Calculated properties

| formula | case | functional | remark | quadrupole coupling C_Q of ¹⁷O [MHz] |
|---|---|---|---|---|
| amorphous In-Ga-Zn oxide (In:Ga:Zn = 10:1:1) | O atom (bonded to 3 In; 3.03 Å from the defect) at an O vacancy (charge +2; the missing O was bonded to 3 In and 1 Zn; nearest metals Zn at 2.1 Å, In at 2.2 Å, In at 2.3 Å, In at 2.3 Å and Ga at 3.4 Å) | LAK on r2SCAN geometries | such values missed their lab check; a learned potential made the glass | 5.26 |
| low-density a-InGaZnO4 (ρ = 4.75 g/cm³) | O atom (bonded to 2 In and 1 Zn; 3.94 Å from the defect) at an O vacancy holding one H (charge -1; as H on metal; the missing O was bonded to 2 In, 1 Ga and 1 Zn; nearest metals Zn at 2.1 Å, Ga at 2.2 Å, In at 2.6 Å, Ga at 3.2 Å and In at 3.2 Å) | LAK on r2SCAN geometries | such values missed their lab check; a learned potential made the glass; it may ionize in a larger cell; metals trap two of the electrons, and in HSE06 such forms are almost never as stable as charge +1; includes a lasting rearrangement of the glass | 4.44 |